Task: estimate the DFT (PBE) result for hexagonal NbB₂ (at 10 GPa).
Answer: in-plane ρλ product 5.998 10⁻¹⁶ Ω m² and ρλ figure of merit for c-axis transport 5.784 10⁻¹⁶ Ω m²

Q: What does rev-vdW-DF2 give for PtTe2 (P-3m1)?
A: The in-plane ρλ product is 16.36 10⁻¹⁶ Ω m² and the ρλ figure of merit for c-axis transport is 18.29 10⁻¹⁶ Ω m².

Q: What does DFT (PBEsol) give for AlCu (R-3m, #166)?
A: The in-plane ρλ product is 6.708 10⁻¹⁶ Ω m² and the ρλ figure of merit for c-axis transport is 9.786 10⁻¹⁶ Ω m².

Task: estimate the DFT (PBEsol) result for PtPdGe (I-4m2) (on the lattice of PtNiGe).
Answer: in-plane ρλ product 16.51 10⁻¹⁶ Ω m² and ρλ figure of merit for c-axis transport 6.086 10⁻¹⁶ Ω m²